DFT results

We ran r2SCAN on r2SCAN+rVV10 geometries on an O atom (in H5HfO3Si; bonded to Si and Hf) of the adsorbed product of the step Hf-O-H* + SiH3(NiPr2) → Hf-O-SiH3* + HNiPr2 (earlier: HfCl4 binds at O-H and loses Cl as HCl, then H2O replaces the grafted group's Cl with OH, releasing HCl (three times)) on α-cristobalite SiO2(101) surface with 4.9 single silanol groups per nm² (coverage 0.61 per nm²) (remark: the product may have lower forms) and found that its Bader atomic charge q(O) in the electronic ground state is -1.46 e, its Bader charge on O in the core-hole state, including the charge of the hole is -0.83 e and its adsorbate Bader electron gain in the core-hole state (overstates charge transfer) is 0.14.